Computed values

| compound | symmetry | functional | result |
|---|---|---|---|
| GdAgRb2F6 | Fm-3m, No. 225 | DFT (r2SCAN) | theoretical band gap 3.1 eV |
| Ga2BiOF7 | Imm2, No. 44 | r2SCAN shifted to the HSE06 gap | refractive index for 589 nm light polarised parallel to the a-axis 1.61; refractive index nb at 589 nm 1.62; refractive index along the c axis at 589 nm 1.64 |
| Y2MoO10Se2 | P-1, No. 2 | r2SCAN shifted to the HSE06 gap | n(0) 2.00; high-frequency dielectric constant ε∞ 4.02; 589 nm refractive index 2.05; Δn (long-wavelength limit) 0.057; Δn at 589 nm 0.058; Abbe number 32 |
| Co2K3Br8 | R-3m, No. 166 | r2SCAN+U+rVV10 | electric field gradient Vzz at Co 0.31 ×10²¹ V/m²; (Vxx − Vyy)/Vzz at the Co site 0.00; modulus of the cobalt nuclear quadrupole coupling e²Qq/h 3.19 MHz; max. NQR freq. (Co) 0.683 MHz |